Simulation summary

Calculations on Mg5Ni4Ag (P4/mmm) with r²SCAN yield an average atomic basin volume of magnesium from Bader analysis of 5.5 Å^3, an average atomic basin volume of nickel from Bader analysis of 22.9 Å^3 and an average atomic basin volume of silver from Bader analysis of 26.7 Å^3.

With r²SCAN, we obtain for monoclinic Y2Sc2Rh (C2/c) an average atomic basin volume of yttrium from Bader analysis of 23.6 Å^3, an average atomic basin volume of scandium from Bader analysis of 19.6 Å^3 and an average atomic basin volume of rhodium from Bader analysis of 38.5 Å^3.

Calculations on orthorhombic Na3AgO2 (Ibam) with r²SCAN yield an average atomic basin volume of sodium from Bader analysis of 8.6 Å^3, an average atomic basin volume of silver from Bader analysis of 23.7 Å^3 and an average atomic basin volume of oxygen from Bader analysis of 18.6 Å^3.

Calculations on chalcopyrite GaAs0.5P0.5 with r²SCAN yield an average atomic basin volume of gallium from Bader analysis of 15.7 Å^3, an average atomic basin volume of arsenic from Bader analysis of 28.2 Å^3 and an average atomic basin volume of phosphorus from Bader analysis of 26.2 Å^3.

Calculations on Li2BaSnSe4 (I-42m) with r2SCAN+rVV10 yield an average atomic basin volume of lithium from Bader analysis of 4.2 Å^3, an average atomic basin volume of barium from Bader analysis of 27.4 Å^3, an average atomic basin volume of tin from Bader analysis of 19.6 Å^3 and an average atomic basin volume of selenium from Bader analysis of 39.6 Å^3.

Calculations on CuCrTiS4 (Ima2) with r²SCAN yield an average atomic basin volume of copper from Bader analysis of 13.4 Å^3, an average atomic basin volume of chromium from Bader analysis of 9.7 Å^3, an average atomic basin volume of titanium from Bader analysis of 8.9 Å^3 and an average atomic basin volume of sulfur from Bader analysis of 22.6 Å^3.

With r²SCAN, we obtain for LaCoGaN (P4/nmm) an average atomic basin volume of lanthanum from Bader analysis of 20.3 Å^3, an average atomic basin volume of cobalt from Bader analysis of 14.2 Å^3, an average atomic basin volume of gallium from Bader analysis of 15.3 Å^3 and an average atomic basin volume of nitrogen from Bader analysis of 14.9 Å^3.

With r²SCAN, we obtain for LaCuAlSi2 (I-4m2) an average atomic basin volume of lanthanum from Bader analysis of 21.4 Å^3, an average atomic basin volume of copper from Bader analysis of 15.1 Å^3, an average atomic basin volume of aluminum from Bader analysis of 7.8 Å^3 and an average atomic basin volume of silicon from Bader analysis of 23.2 Å^3.

With r²SCAN, we obtain for trigonal Cr2Zn9Ga3 (P-3m1) an average atomic basin volume of chromium from Bader analysis of 12.2 Å^3, an average atomic basin volume of zinc from Bader analysis of 15.5 Å^3 and an average atomic basin volume of gallium from Bader analysis of 17.0 Å^3.

With r2SCAN+rVV10, we obtain for monoclinic Tl3Sr2USe6 (C2/m) an average atomic basin volume of thallium from Bader analysis of 31.9 Å^3, an average atomic basin volume of strontium from Bader analysis of 19.6 Å^3, an average atomic basin volume of uranium from Bader analysis of 19.9 Å^3 and an average atomic basin volume of selenium from Bader analysis of 35.7 Å^3.

Calculations on SbCl3F2 (I4) with r2SCAN+rVV10 yield an average atomic basin volume of antimony from Bader analysis of 10.8 Å^3, an average atomic basin volume of chlorine from Bader analysis of 32.1 Å^3 and an average atomic basin volume of fluorine from Bader analysis of 15.3 Å^3.

With r2SCAN+rVV10, we obtain for rhombohedral TlHoS2 (R-3m) an average atomic basin volume of thallium from Bader analysis of 29.1 Å^3, an average atomic basin volume of holmium from Bader analysis of 15.2 Å^3 and an average atomic basin volume of sulfur from Bader analysis of 28.6 Å^3.

Calculations on monoclinic C11H10Br2N4 (C2/c) with r2SCAN+rVV10 yield an average atomic basin volume of carbon from Bader analysis of 9.4 Å^3, an average atomic basin volume of hydrogen from Bader analysis of 5.8 Å^3, an average atomic basin volume of nitrogen from Bader analysis of 14.8 Å^3 and an average atomic basin volume of bromine from Bader analysis of 37.0 Å^3.

Calculations on trigonal Rh3Zn2Ge (P-3m1) with r²SCAN yield an average atomic basin volume of rhodium from Bader analysis of 15.8 Å^3, an average atomic basin volume of zinc from Bader analysis of 10.2 Å^3 and an average atomic basin volume of germanium from Bader analysis of 12.3 Å^3.

With r2SCAN+rVV10, we obtain for rhombohedral ordered Ba0.5Sr0.5Se0.5S0.5 (R3m) an average atomic basin volume of barium from Bader analysis of 27.4 Å^3, an average atomic basin volume of strontium from Bader analysis of 19.7 Å^3, an average atomic basin volume of selenium from Bader analysis of 41.4 Å^3 and an average atomic basin volume of sulfur from Bader analysis of 37.4 Å^3.

With r2SCAN+rVV10, we obtain for triclinic C11H14N2O5 (P-1) an average atomic basin volume of carbon from Bader analysis of 8.9 Å^3, an average atomic basin volume of hydrogen from Bader analysis of 6.5 Å^3, an average atomic basin volume of oxygen from Bader analysis of 15.4 Å^3 and an average atomic basin volume of nitrogen from Bader analysis of 10.8 Å^3.

Calculations on tetragonal RaY2PdO5 (P4/mbm) with r²SCAN yield an average atomic basin volume of radium from Bader analysis of 24.4 Å^3, an average atomic basin volume of yttrium from Bader analysis of 12.1 Å^3, an average atomic basin volume of palladium from Bader analysis of 15.9 Å^3 and an average atomic basin volume of oxygen from Bader analysis of 12.6 Å^3.

With r2SCAN+rVV10, we obtain for tetragonal neptunium pentachloride (I4/m) an average atomic basin volume of neptunium from Bader analysis of 17.2 Å^3 and an average atomic basin volume of chlorine from Bader analysis of 31.1 Å^3.

With r²SCAN, we obtain for monoclinic Sr4GeN4 (C2/c) an average atomic basin volume of strontium from Bader analysis of 18.9 Å^3, an average atomic basin volume of germanium from Bader analysis of 10.4 Å^3 and an average atomic basin volume of nitrogen from Bader analysis of 19.4 Å^3.

Calculations on CoZn5 (Cmmm) with r²SCAN yield an average atomic basin volume of cobalt from Bader analysis of 13.1 Å^3 and an average atomic basin volume of zinc from Bader analysis of 13.1 Å^3.

With r2SCAN+rVV10, we obtain for monoclinic KPb2Br5 (P21/c) an average atomic basin volume of potassium from Bader analysis of 21.8 Å^3, an average atomic basin volume of lead from Bader analysis of 24.4 Å^3 and an average atomic basin volume of bromine from Bader analysis of 35.7 Å^3.

Calculations on Sc2ZnSe (Cmcm) with r²SCAN yield an average atomic basin volume of scandium from Bader analysis of 12.3 Å^3, an average atomic basin volume of zinc from Bader analysis of 25.8 Å^3 and an average atomic basin volume of selenium from Bader analysis of 29.0 Å^3.

Calculations on tetragonal Sr2PdCu4Ge3 (P-4m2) with r²SCAN yield an average atomic basin volume of strontium from Bader analysis of 17.8 Å^3, an average atomic basin volume of palladium from Bader analysis of 20.7 Å^3, an average atomic basin volume of copper from Bader analysis of 15.8 Å^3 and an average atomic basin volume of germanium from Bader analysis of 21.3 Å^3.

Calculations on orthorhombic Sr2AuZn3 (Fmmm) with r²SCAN yield an average atomic basin volume of strontium from Bader analysis of 20.3 Å^3, an average atomic basin volume of gold from Bader analysis of 33.9 Å^3 and an average atomic basin volume of zinc from Bader analysis of 25.2 Å^3.

With r2SCAN+rVV10, we obtain for monoclinic ordered Rb0.5K0.5Cl3 (P2/m) an average atomic basin volume of rubidium from Bader analysis of 26.5 Å^3, an average atomic basin volume of potassium from Bader analysis of 21.7 Å^3 and an average atomic basin volume of chlorine from Bader analysis of 27.8 Å^3.

Calculations on cubic EuIr2 (Fd-3m) with r²SCAN yield an average atomic basin volume of europium from Bader analysis of 16.5 Å^3 and an average atomic basin volume of iridium from Bader analysis of 19.4 Å^3.

Calculations on monoclinic Ba4Sb2O (P21/m) with r2SCAN+rVV10 yield an average atomic basin volume of barium from Bader analysis of 31.5 Å^3, an average atomic basin volume of antimony from Bader analysis of 60.2 Å^3 and an average atomic basin volume of oxygen from Bader analysis of 17.0 Å^3.

With r²SCAN, we obtain for TaNbSi2As2 (P4mm) an average atomic basin volume of tantalum from Bader analysis of 13.7 Å^3, an average atomic basin volume of niobium from Bader analysis of 13.6 Å^3, an average atomic basin volume of silicon from Bader analysis of 15.2 Å^3 and an average atomic basin volume of arsenic from Bader analysis of 19.5 Å^3.

With r²SCAN, we obtain for monoclinic BiMgS2Cl (C2/m) an average atomic basin volume of bismuth from Bader analysis of 23.1 Å^3, an average atomic basin volume of magnesium from Bader analysis of 5.8 Å^3, an average atomic basin volume of sulfur from Bader analysis of 27.8 Å^3 and an average atomic basin volume of chlorine from Bader analysis of 30.8 Å^3.

Calculations on monoclinic YNi3ZnAl (P2/m) with r²SCAN yield an average atomic basin volume of yttrium from Bader analysis of 14.9 Å^3, an average atomic basin volume of nickel from Bader analysis of 16.1 Å^3, an average atomic basin volume of zinc from Bader analysis of 15.7 Å^3 and an average atomic basin volume of aluminum from Bader analysis of 8.3 Å^3.

Calculations on orthorhombic MnPaSe3 (Cmcm) with r²SCAN yield an average atomic basin volume of manganese from Bader analysis of 12.2 Å^3, an average atomic basin volume of protactinium from Bader analysis of 20.6 Å^3 and an average atomic basin volume of selenium from Bader analysis of 27.7 Å^3.

With r²SCAN, we obtain for Pt3Cu2Zn (P-3m1) an average atomic basin volume of platinum from Bader analysis of 17.4 Å^3, an average atomic basin volume of copper from Bader analysis of 9.9 Å^3 and an average atomic basin volume of zinc from Bader analysis of 9.6 Å^3.